First-principles data

compound & symmetry & theory & result \\
\hline
Pb3CGe2 & I-4m2 & HSE12s & elastic stiffness constant C$_{33}$ 80.22 GPa; elastic stiffness constant C$_{44}$ 35.73 GPa; Poisson's ratio ν$_{H}$ in the Hill approximation 0.279; v$_{L}$ (polycrystal) 3.378 km/s; polycrystalline transverse sound velocity 1.869 km/s; θ$_{D}$ from elastic constants 207.3 K \\
TiVInC & P-3m1 & PBEsol & elastic stiffness constant C$_{33}$ 270.2 GPa; elastic stiffness constant C$_{44}$ 106.2 GPa; Poisson's ratio ν$_{H}$ in the Hill approximation 0.208; v$_{L}$ (polycrystal) 6.488 km/s; polycrystalline transverse sound velocity 3.940 km/s; θ$_{D}$ from elastic constants 540.4 K \\
β-SrCN2 & R-3m & r2SCAN & elastic stiffness constant C$_{33}$ 150.4 GPa; elastic stiffness constant C$_{44}$ 3.64 GPa; Poisson's ratio ν$_{H}$ in the Hill approximation 0.402 \\
rhombohedral ZnCdMg$_{2}$S$_{4}$ & R3m & PBEsol & elastic stiffness constant C$_{33}$ 150.4 GPa; elastic stiffness constant C$_{44}$ 46.49 GPa; Poisson's ratio ν$_{H}$ in the Hill approximation 0.275; v$_{L}$ (polycrystal) 5.850 km/s; polycrystalline transverse sound velocity 3.257 km/s; θ$_{D}$ from elastic constants 415.4 K \\
hexagonal Zn$_{3}$Ni$_{2}$Zr & P6/mmm & PBEsol & elastic stiffness constant C$_{33}$ 263.9 GPa; elastic stiffness constant C$_{44}$ 64.90 GPa; orientationally averaged unscreened plasma frequency 4.370 eV; in-plane Drude plasma frequency 3.711 eV; bare c-axis plasma frequency ω$_{p}$,c 5.455 eV; directionally averaged resistivity–mean free path product 10.95 10⁻¹⁶ Ω m² \\
tetragonal AgAl$_{2}$BaSi & I4mm & PBEsol & elastic stiffness constant C$_{33}$ 104.7 GPa; elastic stiffness constant C$_{44}$ 56.54 GPa; orientationally averaged unscreened plasma frequency 3.545 eV; in-plane Drude plasma frequency 4.197 eV; bare c-axis plasma frequency ω$_{p}$,c 1.570 eV; directionally averaged resistivity–mean free path product 25.98 10⁻¹⁶ Ω m² \\
trigonal NbTa$_{4}$MoC$_{6}$ & P3m1 & PBEsol & elastic stiffness constant C$_{33}$ 570.4 GPa; elastic stiffness constant C$_{44}$ 270.8 GPa; Poisson's ratio ν$_{H}$ in the Hill approximation 0.235; v$_{L}$ (polycrystal) 7.105 km/s; polycrystalline transverse sound velocity 4.179 km/s; θ$_{D}$ from elastic constants 623.5 K \\
tetragonal GaZnRu$_{4}$Sc$_{2}$ & P4/mmm & PBEsol & elastic stiffness constant C$_{33}$ 241.0 GPa; elastic stiffness constant C$_{44}$ 82.87 GPa; Poisson's ratio ν$_{H}$ in the Hill approximation 0.339; v$_{L}$ (polycrystal) 5.453 km/s; polycrystalline transverse sound velocity 2.691 km/s; θ$_{D}$ from elastic constants 368.9 K \\
Ru3CuAl4 & P4/mmm & PBEsol & elastic stiffness constant C$_{33}$ 297.9 GPa; elastic stiffness constant C$_{44}$ 117.7 GPa; Poisson's ratio ν$_{H}$ in the Hill approximation 0.271; v$_{L}$ (polycrystal) 6.675 km/s; polycrystalline transverse sound velocity 3.740 km/s; θ$_{D}$ from elastic constants 525.9 K \\
tetragonal TiSiO$_{4}$ & I$\bar{4}$ & PBEsol & elastic stiffness constant C$_{33}$ 130.8 GPa; elastic stiffness constant C$_{44}$ 34.02 GPa; Poisson's ratio ν$_{H}$ in the Hill approximation 0.387; v$_{L}$ (polycrystal) 8.624 km/s; polycrystalline transverse sound velocity 3.704 km/s; θ$_{D}$ from elastic constants 455.6 K \\
rhombohedral ordered Cd$_{0.25}$Zn$_{0.75}$O & R$\bar{3}$m & PBEsol & elastic stiffness constant C$_{33}$ 280.5 GPa; elastic stiffness constant C$_{44}$ 57.73 GPa; Poisson's ratio ν$_{H}$ in the Hill approximation 0.346; v$_{L}$ (polycrystal) 5.864 km/s; polycrystalline transverse sound velocity 2.846 km/s; θ$_{D}$ from elastic constants 435.5 K \\
MAX-phase AlHf$_{2}$C & - & HSE06 & elastic stiffness constant C$_{33}$ 275.8 GPa; elastic stiffness constant C$_{44}$ 112.1 GPa; Poisson's ratio ν$_{H}$ in the Hill approximation 0.179; v$_{L}$ (polycrystal) 5.516 km/s; polycrystalline transverse sound velocity 3.448 km/s; θ$_{D}$ from elastic constants 443.2 K \\